Relaxed structures from a DFT study of As on Si's site next to Ti on Si's site in SiC (P63mc); 4H polytype, on the hexagonal site of Si and the quasi-cubic site of Si

They can include metastable forms, forms that only their symmetry keeps from distorting, and reference structures, such as a clean host or a free molecule. Many lattices were held, and may come from another functional. Learned potentials proposed many of the starting structures, and made any amorphous part.

A supercell with the defect (1 As, 80 C, 78 Si and 1 Ti atoms, net moment 1 μB), relaxed in HSE06:
160
Lattice="-6.1558 10.6622 0 7.6948 -2.6655 -10.0772 -12.3116 -5.3311 0" pbc="T T T"
Si -6.155 -5.33 -10.054
Si -0.003 -5.33 -10.073
Si 1.54 -2.662 -10.075
Si -6.158 -0.005 -10.075
Si -3.079 -0.004 -10.073
Si -7.699 2.665 -10.075
Si -4.636 2.653 -10.071
Si -1.514 2.656 -10.059
Si -3.073 5.356 -10.059
C -3.066 -5.327 -8.203
C -7.708 -2.656 -8.207
C -4.609 -2.656 -8.202
C -1.537 -2.664 -8.188
C 1.539 -2.664 -8.186
C 4.614 -2.68 -8.205
C -9.237 -0.001 -8.194
C -6.158 0 -8.184
C -3.075 0.004 -8.186
C -0.005 0.002 -8.19
C 3.062 0.006 -8.206
C -10.772 2.651 -8.207
C -7.696 2.665 -8.184
C -4.616 2.666 -8.186
C -1.536 2.666 -8.18
C 1.537 2.666 -8.19
C -6.15 5.334 -8.186
C -3.077 5.33 -8.182
C 0 5.33 -8.189
C -6.158 -5.331 -8.141
Si -4.584 -6.244 -7.57
Si -3.081 -3.555 -7.568
Si 0 -3.552 -7.557
Si -6.162 -3.511 -7.57
Si -7.702 -0.887 -7.557
Si -4.616 -0.883 -7.558
Si -1.542 -0.887 -7.557
Si 1.533 -0.885 -7.556
Si 4.573 -0.911 -7.561
Si -9.236 1.77 -7.557
Si -6.159 1.775 -7.556
Si -3.077 1.777 -7.555
Si 0.003 1.775 -7.553
Si 3.077 1.776 -7.562
Si -7.689 4.443 -7.559
Si -4.617 4.442 -7.555
Si -1.535 4.445 -7.553
Si 1.539 4.442 -7.558
Si -3.079 7.107 -7.551
Si -0.002 7.11 -7.561
C -7.853 -6.308 -5.728
C -9.239 -3.556 -5.665
C -3.084 -3.556 -5.668
C -6.17 -3.357 -5.729
C -10.777 -0.891 -5.663
C -7.713 -0.864 -5.662
C -4.601 -0.856 -5.66
C -1.551 -0.887 -5.662
C 1.501 -0.885 -5.662
C -12.316 1.776 -5.665
C -9.222 1.75 -5.663
C -6.153 1.777 -5.662
C -3.073 1.788 -5.661
C -0.005 1.776 -5.66
C -10.609 4.335 -5.728
C -7.658 4.443 -5.662
C -4.611 4.434 -5.662
C -1.537 4.442 -5.661
C -6.159 7.108 -5.662
C -3.095 7.077 -5.66
Ti -6.113 -5.308 -5.215
Si -4.619 -2.632 -5.074
Si 3.058 -0.018 -5.05
Si -9.205 5.315 -5.074
Si -1.541 -2.665 -5.047
Si -7.708 -2.634 -5.047
Si -9.238 -0.002 -5.039
Si -6.161 0.003 -5.046
Si -3.072 0.017 -5.04
Si -0.015 0.001 -5.039
Si -10.752 2.64 -5.047
Si -7.693 2.662 -5.047
Si -4.615 2.664 -5.039
Si -1.535 2.672 -5.039
Si 1.538 2.664 -5.041
Si -6.137 5.332 -5.043
Si -3.079 5.32 -5.039
Si 0 5.334 -5.041
Si -4.618 7.999 -5.045
Si -1.564 7.993 -5.049
C -9.238 -5.335 -3.153
C -4.615 -2.629 -3.163
C -6.156 0.002 -3.152
C -13.856 2.663 -3.152
C -7.693 2.664 -3.154
C -9.2 5.314 -3.163
C -6.15 5.33 -3.153
C -7.695 7.995 -3.153
C -4.617 7.996 -3.154
C -10.774 -2.666 -3.148
C -7.698 -2.664 -3.148
C -12.312 -0.001 -3.148
C -9.236 -0.002 -3.148
C -3.076 0.006 -3.148
C -0.005 0.001 -3.147
C -10.772 2.661 -3.149
C -4.616 2.665 -3.149
C -1.538 2.667 -3.148
C -12.335 5.315 -3.09
C -3.077 5.326 -3.148
Si -10.772 -4.444 -2.522
Si -7.707 -4.443 -2.519
Si -12.312 -1.777 -2.517
Si -9.235 -1.776 -2.519
Si -6.177 -1.762 -2.515
Si -3.058 -1.76 -2.517
Si -13.85 0.889 -2.522
Si -10.772 0.886 -2.519
Si -7.696 0.887 -2.522
Si -4.617 0.891 -2.519
Si -1.535 0.896 -2.514
Si -12.318 3.542 -2.518
Si -9.231 3.528 -2.516
Si -15.388 3.555 -2.522
Si -6.153 3.554 -2.523
Si -3.074 3.553 -2.515
As -10.781 6.214 -2.513
Si -7.668 6.227 -2.515
Si -4.611 6.221 -2.523
Si -6.151 8.887 -2.524
C -10.772 -4.443 -0.626
C -12.312 -1.777 -0.617
C -9.23 -1.774 -0.625
C -6.153 -1.777 -0.621
C -13.85 0.888 -0.626
C -10.768 0.889 -0.625
C -7.693 0.89 -0.624
C -4.617 0.888 -0.626
C -1.537 0.893 -0.617
C -12.309 3.544 -0.615
C -15.388 3.555 -0.623
C -9.234 3.556 -0.623
C -6.158 3.557 -0.63
C -3.075 3.552 -0.618
C -13.856 6.226 -0.615
C -10.756 6.228 -0.569
C -7.69 6.221 -0.624
C -4.617 6.222 -0.631
C -9.228 8.885 -0.628
C -6.154 8.882 -0.631
Si -10.769 -2.665 -0.008
Si -12.309 0.002 -0.007
Si -9.233 0 -0.002
Si -3.077 0 -0.005
Si 0.001 -0.005 -0.008
Si -7.693 2.665 -0.001
Si -4.622 2.668 -0.007
Si -6.15 5.33 -0.001
Si -3.082 5.333 -0.009
Si -7.69 7.998 0.001
Si -4.617 7.996 -0.004
